Simulation summary

Crystal	Space group	Theory	Calculated band gap [eV]
MgSnP₂	I-42d, tetragonal	G0W0 with spin-orbit coupling	2.32